Q: What does PBE+D3(BJ) give for SnMoS4 (Cm) (-0.8% uniaxial strain along [010])?
A: The longest distance from Mo to its first shell of neighbours is 2.444 Å and the mean transverse strain is 0.186 %.

Task: estimate the DFT-PBE result for monoclinic MoWNb2O8 (C2/m) (+2.4% (100) biaxial strain).
Answer: longest distance from Mo to its first shell of neighbours 2.097 Å and strain normal to the (100) plane -2.924 %

Task: estimate the DFT-PBE result for W2MoO9 (Cmmm) (-1.6% uniaxial strain along [001]).
Answer: longest distance from Mo to its first shell of neighbours 1.914 Å and mean transverse strain 0.117 %

Q: What does DFT-PBEsol give for monoclinic MoW2Ta (P2/m) (+0.75% (001) biaxial strain)?
A: The longest distance from Mo to its first shell of neighbours is 2.777 Å and the strain normal to the (001) plane is -0.640 %.